First-principles data

Within LDA, r-BN (remark: doubtful: it includes the strain energy of another functional's geometry) is found to have a ΔEf of -1.71 eV atom⁻¹. When it is measured, the formation enthalpy is -247.6 kJ/mol (r-BN (rhombohedral), 298 K, derived from measured w-BN to r-BN transformation enthalpy, transformation enthalpy calorimetry).